Computed values

HSE06 hybrid DFT run on Fe2Pt3 (space group Fdd2) finished: magnetic moment = 1.6 μB per atom
r2SCAN meta-GGA run on InFe₆Ge (space group P4/mmm) finished: mean atomic volume = 13 Å3/atom
r2SCAN+D3(BJ) run on In4PSb3 (space group R3m), (11-20) surface, 4.5 Å film finished: calculated band gap Eg = 1.5 eV
MN15-L run on ordered ZrIn₀.₅Al₀.₅ (space group I4̄m2), substitutional cadmium on the indium site (Cd_{In}), 20% Cd-doped finished: DOS within ~0.4 eV of EF = 0.651 states/eV per atom
PBEsol+DMFT run on Pd₅V₃ (space group Cmmm) finished: largest paramagnetic-state d-shell local moment at long times = 0.961 Bohr magnetons, largest instantaneous d-electron local moment = 2.206 Bohr magnetons
mBEEF run on Co3Ni (space group Pm-3m), (111) surface, 4.0 Å film finished: workfunction = 4.9 eV
DFT (PBEsol) run on Ti3Sn (space group Pm-3m), Zn substituting for Sn, 25% Zn finished: DOS within ~0.4 eV of EF = 1.354 states/eV per atom
HSE06 hybrid DFT run on Al₃NiY (001) (space group Pnma), 10.6 Å thick film (remark: doubtful: it includes the strain energy of another functional's geometry) finished: surface energy = 1.8 J/m²